Compound, Space group, Case, Method, Result, lab value
As2CdSn, P-4m2, biaxially strained by +2.4% in the (001) plane, r²SCAN, "lowest zone-center optical phonon frequency (negative if imaginary) 48.27 cm^-1; lattice thermal conductivity at room temperature, averaged over x, y and z 11.12 W/(m·K); κ_L (⊥ c, 300 K) 11.96 W/(m·K); c-axis lattice thermal conductivity at room temperature 9.433 W/(m·K); orientation-averaged phonon thermal conductivity at room temperature for isotopically pure material 11.42 W/(m·K)", unstrained As2CdSn (I-42d): thermal conductivity 4 W/(m K) (298 K)
CV2, P-3m1, +1% uniaxial strain along [0001], LDA, DOS near E_F (about ±0.2 eV) 0.548 states/eV per atom; Fermi velocity averaged over the Fermi surface 2.037 10⁵ m/s, -